Simulation summary

Within PBEsol + Boltzmann transport with a constant relaxation time, As2 Nb1 Ni1 (space group Pnma) (r2SCAN structure, axes b < a < c) (remark: the same calculation in r2SCAN missed its lab check on Hall coefficients for a constant mean free path) is found to have a normal Hall coefficient at 295 K (low field along a, negative for n-type conduction) of 8.90 ×10⁻¹⁰ m³/C, a low-field ordinary Hall constant at 295 K for a field applied along the b direction (positive if hole-like) of 1.98 ×10⁻¹⁰ m³/C, a low-field ordinary Hall coefficient RH at 295 K for B ∥ c of 0.248 ×10⁻¹⁰ m³/C and an orientation-averaged normal Hall coefficient at 295 K (low field, negative for n-type conduction) of 3.71 ×10⁻¹⁰ m³/C.

BaNi2Ge2 (space group I4/mmm) (r2SCAN structure) was studied in r2SCAN with spin–orbit coupling + Boltzmann transport with a constant mean free path (remark: the same calculation in r2SCAN missed its lab check; so anisotropic that a polycrystal's value can lie far from the mean), where its normal Hall coefficient at 295 K (low field along a, negative for n-type conduction) equals 1.95 ×10⁻¹⁰ m³/C, its low-field ordinary Hall coefficient RH at 295 K for B ∥ c equals -0.014 ×10⁻¹⁰ m³/C and its orientation-averaged normal Hall coefficient at 295 K (low field, negative for n-type conduction) equals 1.30 ×10⁻¹⁰ m³/C.

Within r2SCAN + Boltzmann transport with a constant relaxation time, Br3 Ga1 La3 (space group Pm-3m) (r2SCAN structure) (remark: this method missed its lab check on Hall coefficients for a constant mean free path; without dispersion, so weakly bound layers or chains may lie too far apart) is found to have a low-field Hall coefficient R0 at T = 295 K of -4.95 ×10⁻¹⁰ m³/C.

BaAu (space group Pnma) (r2SCAN structure, axes b < c < a) was studied in r2SCAN + Boltzmann transport with a constant relaxation time (remark: this method missed its lab check on Hall coefficients for a constant mean free path; the mean Hall coefficient's sign depends on the scattering that is assumed), where its normal Hall coefficient at 295 K (low field along a, negative for n-type conduction) equals 2.49 ×10⁻¹⁰ m³/C, its low-field ordinary Hall constant at 295 K for a field applied along the b direction (positive if hole-like) equals -3.31 ×10⁻¹⁰ m³/C, its low-field ordinary Hall coefficient RH at 295 K for B ∥ c equals 10.8 ×10⁻¹⁰ m³/C and its orientation-averaged normal Hall coefficient at 295 K (low field, negative for n-type conduction) equals 3.33 ×10⁻¹⁰ m³/C.

Within r2SCAN + Boltzmann transport with a constant relaxation time, Au4 Ca1 Cd2 (space group I4/mmm) (r2SCAN structure) (remark: this method missed its lab check on Hall coefficients for a constant mean free path; a component's sign depends on the scattering that is assumed) is found to have a normal Hall coefficient at 295 K (low field along a, negative for n-type conduction) of 2.09 ×10⁻¹⁰ m³/C, a low-field ordinary Hall coefficient RH at 295 K for B ∥ c of 4.28 ×10⁻¹⁰ m³/C and an orientation-averaged normal Hall coefficient at 295 K (low field, negative for n-type conduction) of 2.82 ×10⁻¹⁰ m³/C.

Within HSE06 + Boltzmann transport with a constant relaxation time, Sr2Bi3 (space group Pnna) (r2SCAN structure, axes c < b < a) (remark: the same calculation in r2SCAN missed its lab check on Hall coefficients for a constant mean free path; without dispersion, so weakly bound layers or chains may lie too far apart; so anisotropic that a polycrystal's value can lie far from the mean) is found to have a normal Hall coefficient at 295 K (low field along a, negative for n-type conduction) of 3.32 ×10⁻¹⁰ m³/C, a low-field ordinary Hall constant at 295 K for a field applied along the b direction (positive if hole-like) of -13.8 ×10⁻¹⁰ m³/C, a low-field ordinary Hall coefficient RH at 295 K for B ∥ c of -11.8 ×10⁻¹⁰ m³/C and an orientation-averaged normal Hall coefficient at 295 K (low field, negative for n-type conduction) of -7.43 ×10⁻¹⁰ m³/C.

Within r2SCAN with spin–orbit coupling + Boltzmann transport with a constant mean free path, AlB2-type BaGa2 (space group P6/mmm) (r2SCAN structure) (remark: the same calculation in r2SCAN missed its lab check; the mean Hall coefficient's sign depends on the scattering that is assumed; so anisotropic that a polycrystal's value can lie far from the mean) is found to have a normal Hall coefficient at 295 K (low field along a, negative for n-type conduction) of -15.9 ×10⁻¹⁰ m³/C, a low-field ordinary Hall coefficient RH at 295 K for B ∥ c of 6.36 ×10⁻¹⁰ m³/C and an orientation-averaged normal Hall coefficient at 295 K (low field, negative for n-type conduction) of -8.46 ×10⁻¹⁰ m³/C.

antiperovskite La3AlN (space group Pm-3m) (r2SCAN structure) was studied in r2SCAN with spin–orbit coupling + Boltzmann transport with a constant mean free path (remark: the same calculation in r2SCAN missed its lab check; without dispersion, so weakly bound layers or chains may lie too far apart), where its low-field Hall coefficient R0 at T = 295 K equals -1.85 ×10⁻¹⁰ m³/C.

Within HSE06 + Boltzmann transport with a constant mean free path, fluorite-type lutetium dihydride (space group Fm-3m) (r2SCAN structure) (remark: the same calculation in r2SCAN missed its lab check) is found to have a low-field Hall coefficient R0 at T = 295 K of 0.130 ×10⁻¹⁰ m³/C.

Within PBEsol + Boltzmann transport with a constant mean free path, Ir1 Nb1 Si1 (space group Pnma) (r2SCAN structure, axes b < a < c) (remark: the same calculation in r2SCAN missed its lab check; a component's sign depends on the scattering that is assumed) is found to have a normal Hall coefficient at 295 K (low field along a, negative for n-type conduction) of 1.78 ×10⁻¹⁰ m³/C, a low-field ordinary Hall constant at 295 K for a field applied along the b direction (positive if hole-like) of 2.19 ×10⁻¹⁰ m³/C, a low-field ordinary Hall coefficient RH at 295 K for B ∥ c of -12.1 ×10⁻¹⁰ m³/C and an orientation-averaged normal Hall coefficient at 295 K (low field, negative for n-type conduction) of -2.70 ×10⁻¹⁰ m³/C.

Heusler Au2ZrIn (space group Fm-3m) (r2SCAN structure) was studied in r2SCAN with spin–orbit coupling + Boltzmann transport with a constant relaxation time (remark: the same calculation in r2SCAN missed its lab check on Hall coefficients for a constant mean free path), where its low-field Hall coefficient R0 at T = 295 K equals -4.29 ×10⁻¹⁰ m³/C.

Within r2SCAN with spin–orbit coupling + Boltzmann transport with a constant relaxation time, Pd7 Se2 (space group P21/c) (r2SCAN structure, axes b < a < c) (remark: the same calculation in r2SCAN missed its lab check on Hall coefficients for a constant mean free path; the mean Hall coefficient's sign depends on the scattering that is assumed) is found to have an orientation-averaged normal Hall coefficient at 295 K (low field, negative for n-type conduction) of 1.49 ×10⁻¹⁰ m³/C.

Within r2SCAN with spin–orbit coupling + Boltzmann transport with a constant relaxation time, Hg3 Sr1 (space group P63/mmc) (r2SCAN structure) (remark: the same calculation in r2SCAN missed its lab check on Hall coefficients for a constant mean free path; a component's sign depends on the scattering that is assumed) is found to have a normal Hall coefficient at 295 K (low field along a, negative for n-type conduction) of -3.46 ×10⁻¹⁰ m³/C, a low-field ordinary Hall coefficient RH at 295 K for B ∥ c of -0.599 ×10⁻¹⁰ m³/C and an orientation-averaged normal Hall coefficient at 295 K (low field, negative for n-type conduction) of -2.51 ×10⁻¹⁰ m³/C.

In5 La1 Rh1 (space group P4/mmm) (r2SCAN structure) was studied in LAK + Boltzmann transport with a constant mean free path (remark: the same calculation in r2SCAN missed its lab check), where its normal Hall coefficient at 295 K (low field along a, negative for n-type conduction) equals 4.95 ×10⁻¹⁰ m³/C, its low-field ordinary Hall coefficient RH at 295 K for B ∥ c equals -2.68 ×10⁻¹⁰ m³/C and its orientation-averaged normal Hall coefficient at 295 K (low field, negative for n-type conduction) equals 2.41 ×10⁻¹⁰ m³/C.

Within PBEsol + Boltzmann transport with a constant mean free path, 1T-titanium(IV) selenide (space group P-3m1) (r2SCAN structure) (remark: the same calculation in r2SCAN missed its lab check; without dispersion, so weakly bound layers or chains may lie too far apart; it has a gap, or nearly one, in some functional, so may be no metal; the lattice has imaginary phonons at 295 K in one or more functionals; the mean Hall coefficient's sign depends on the scattering that is assumed; so anisotropic that a polycrystal's value can lie far from the mean) is found to have a normal Hall coefficient at 295 K (low field along a, negative for n-type conduction) of -58.3 ×10⁻¹⁰ m³/C, a low-field ordinary Hall coefficient RH at 295 K for B ∥ c of 10.8 ×10⁻¹⁰ m³/C and an orientation-averaged normal Hall coefficient at 295 K (low field, negative for n-type conduction) of -35.3 ×10⁻¹⁰ m³/C.

C36 Laves phase TiCr2 (r2SCAN structure) was studied in LAK + Boltzmann transport with a constant relaxation time (remark: the same calculation in r2SCAN missed its lab check on Hall coefficients for a constant mean free path; the mean Hall coefficient's sign depends on the scattering that is assumed), where its normal Hall coefficient at 295 K (low field along a, negative for n-type conduction) equals 0.767 ×10⁻¹⁰ m³/C, its low-field ordinary Hall coefficient RH at 295 K for B ∥ c equals 4.94 ×10⁻¹⁰ m³/C and its orientation-averaged normal Hall coefficient at 295 K (low field, negative for n-type conduction) equals 2.16 ×10⁻¹⁰ m³/C.